Simulation summary

Within HISS, H interstitial in amorphous In-W-O (In:W = 5:1) (EF at CBM, ½H2 as reference state, 165-atom structure no. 3) (remark: a learned potential made the glass; the activation energy is too high, to judge by measurements on In-Ga-Zn oxides) is found to have an E_form,min + E_mig (long-range), charge +1 of 0.97 eV. H interstitial in amorphous Sn-Zn-O (Sn:Zn = 1:1) (EF at CBM, ½H2 as reference state, 155-atom structure no. 4) was studied in HSE06 (relaxed in HSE06) (remark: a learned potential made the glass; the activation energy is too high, to judge by measurements on In-Ga-Zn oxides), where its E_form,min + E_mig (long-range), charge +1 equals 0.04 eV. Within HSE06 (relaxed in HSE06), interstitial H in amorphous In-Ga-Sn-Zn oxide (In:Ga:Sn:Zn = 2:1:1:2) (145-atom sample no. 3, Fermi level at the conduction band minimum, against ½H2) (remark: a learned potential made the glass; the activation energy is too high, to judge by measurements on In-Ga-Zn oxides) is found to have an E_form,min + E_mig (long-range), charge +1 of 0.16 eV. interstitial H in amorphous In-Ga-Sn oxide (In:Ga:Sn = 4:1:1) (155-atom sample no. 3, Fermi level at the conduction band minimum, against ½H2) was studied in DD-PBE0 (remark: a learned potential made the glass; the activation energy is too high, to judge by measurements on In-Ga-Zn oxides; the highest saddle's energy is only estimated), where its E_form,min + E_mig (long-range), charge +1 equals 0.10 eV. interstitial H in amorphous In-Ga oxide (In:Ga = 1:1) (180-atom sample no. 7, Fermi level at the conduction band minimum, against ½H2) was studied in HSE06 (relaxed in HSE06) (remark: a learned potential made the glass; the activation energy is too high, to judge by measurements), where its E_form,min + E_mig (long-range), charge +1 equals 0.32 eV. H interstitial in amorphous In-Ga-O (In:Ga = 1:2) (EF at CBM, ½H2 as reference state, 180-atom structure no. 8) was studied in DD-PBE0 (remark: a learned potential made the glass; the activation energy is too high, to judge by measurements), where its E_form,min + E_mig (long-range), charge +1 equals 1.00 eV. H_i in a-In-Si-Zn-O (In:Si:Zn = 3:1:2) (EF at CBM, ½H2 as reference state, 145-atom structure no. 5) was studied in HSE06 hybrid DFT (remark: a learned potential made the glass; the activation energy is too high, to judge by measurements on In-Ga-Zn oxides), where its E_form,min + E_mig (long-range), charge +1 equals 0.15 eV. Within r2SCAN meta-GGA, hydrogen interstitial in a-In2O3 (EF at CBM, ½H2 as reference state, 180-atom structure no. 6) (remark: a learned potential made the glass; the activation energy is too high, to judge by measurements) is found to have an E_form,min + E_mig (long-range), charge +1 of -0.46 eV. Within HISS, H interstitial in amorphous In-Sn-O (In:Sn = 9:1) (EF at CBM, ½H2 as reference state, 153-atom structure no. 1) (remark: a learned potential made the glass; the activation energy is too high, to judge by measurements on In-Ga-Zn oxides) is found to have an E_form,min + E_mig (long-range), charge +1 of 0.03 eV. H_i in a-In-Ga-Zn-O (In:Ga:Zn = 2:2:1) (EF at CBM, ½H2 as reference state, 168-atom structure no. 8) was studied in HSE06 hybrid DFT (remark: a learned potential made the glass; the activation energy is too high, to judge by measurements), where its E_form,min + E_mig (long-range), charge +1 equals 0.16 eV. Within r2SCAN meta-GGA, H interstitial in amorphous In-W-O (In:W = 14:1) (EF at CBM, ½H2 as reference state, 156-atom structure no. 4) (remark: a learned potential made the glass; the activation energy is too high, to judge by measurements on In-Ga-Zn oxides) is found to have an E_form,min + E_mig (long-range), charge +1 of -0.42 eV. Within DD-PBE0, interstitial H in amorphous In-Hf oxide (In:Hf = 5:1) (155-atom sample no. 4, Fermi level at the conduction band minimum, against ½H2) (remark: a learned potential made the glass; the activation energy is too high, to judge by measurements on In-Ga-Zn oxides) is found to have an E_form,min + E_mig (long-range), charge +1 of 0.48 eV. H interstitial in amorphous In-Zn-O (In:Zn = 2:1) (EF at CBM, ½H2 as reference state, 168-atom structure no. 8) was studied in HISS (remark: a learned potential made the glass; the activation energy is too high, to judge by measurements; corrected for the glass's own relaxation), where its E_form,min + E_mig (long-range), charge +1 equals 0.18 eV. Within r2SCAN meta-GGA, H interstitial in amorphous In-Si-O (In:Si = 14:1) (EF at CBM, ½H2 as reference state, 152-atom structure no. 4) (remark: a learned potential made the glass; the activation energy is too high, to judge by measurements on In-Ga-Zn oxides) is found to have an E_form,min + E_mig (long-range), charge +1 of -0.30 eV. Within DD-PBE0, interstitial H in amorphous In-Ga-Zn oxide (In:Ga:Zn = 2:1:3) (162-atom sample no. 1, Fermi level at the conduction band minimum, against ½H2) (remark: a learned potential made the glass; the activation energy is too high, to judge by measurements) is found to have an E_form,min + E_mig (long-range), charge +1 of 0.29 eV. Within r2SCAN meta-GGA, H interstitial in amorphous In-Ga-O (In:Ga = 2:1) (EF at CBM, ½H2 as reference state, 180-atom structure no. 3) (remark: a learned potential made the glass; the activation energy is too high, to judge by measurements) is found to have an E_form,min + E_mig (long-range), charge +1 of -0.17 eV. Within HSE06 hybrid DFT, H_i in a-In-Ga-Zn-O (In:Ga:Zn = 2:3:1) (EF at CBM, ½H2 as reference state, 174-atom structure no. 6) (remark: a learned potential made the glass; the activation energy is too high, to judge by measurements) is found to have an E_form,min + E_mig (long-range), charge +1 of 0.39 eV. Within HISS, interstitial H in amorphous In-W-Zn oxide (In:W:Zn = 3:1:2) (155-atom sample no. 6, Fermi level at the conduction band minimum, against ½H2) (remark: a learned potential made the glass; the activation energy is too high, to judge by measurements on In-Ga-Zn oxides) is found to have an E_form,min + E_mig (long-range), charge +1 of 0.92 eV. Within HSE06 (relaxed in HSE06), hydrogen interstitial in a-SnO2 (EF at CBM, ½H2 as reference state, 156-atom structure no. 5) (remark: a learned potential made the glass; the activation energy is too high, to judge by measurements on In-Ga-Zn oxides) is found to have an E_form,min + E_mig (long-range), charge +1 of -0.50 eV. Within HSE06 (relaxed in HSE06), hydrogen interstitial in a-InGaZnO4 (EF at CBM, ½H2 as reference state, 168-atom structure no. 7) (remark: a learned potential made the glass; the activation energy is too high, to judge by measurements) is found to have an E_form,min + E_mig (long-range), charge +1 of 0.17 eV.